tetragonal Ag1 O2 (P4$_2$/mnm, No. 136) by PBE -> density ρ 6.43 g/cc, formation energy with respect to competing phases 390 meV per atom, cohesive energy (E$_{coh}$) 2.60 eV per atom, DOS(E$_F$) 0.57 per eV per atom
rhombohedral Cr1 Mo1 O3 (R$\bar{3}$, No. 148) by r²SCAN+U -> density ρ 6.02 g/cc, formation energy with respect to competing phases 2 meV per atom
wurtzite CoO (P63mc) by r²SCAN+U -> density ρ 5.21 g/cc; vs experiment: CoO (halite, Fm-3m): density = 6.45 g/cm³ (calculated from molar volume)
tetragonal Ni2 O4 Zn1 (I4$_1$/amd, No. 141) by r2SCAN -> density ρ 5.98 g/cc, formation energy with respect to competing phases -32 meV per atom, cohesive energy (E$_{coh}$) 4.44 eV per atom, DOS(E$_F$) 0.10 per eV per atom
triclinic cadmium disulfate (CdS$_2$O$_7$) (P$\bar{1}$, No. 2) by r2SCAN -> density ρ 2.98 g/cc, formation energy with respect to competing phases 12 meV per atom, cohesive energy (E$_{coh}$) 4.09 eV per atom
tetragonal Ca2 K1 Pt2 (I4/mmm, No. 139) by r2SCAN -> density ρ 6.07 g/cc, formation energy with respect to competing phases 201 meV per atom, cohesive energy (E$_{coh}$) 3.85 eV per atom, DOS(E$_F$) 0.45 per eV per atom
orthorhombic As1 Eu1 Na1 S4 (Ama2, No. 40) by PBE -> density ρ 3.67 g/cc, formation energy with respect to competing phases 39 meV per atom, cohesive energy (E$_{coh}$) 3.57 eV per atom
trigonal Bi2 Li3 Nd1 (P$\bar{3}$m1, No. 164) by r2SCAN -> density ρ 6.80 g/cc, formation energy with respect to competing phases -24 meV per atom, DOS(E$_F$) 0.02 per eV per atom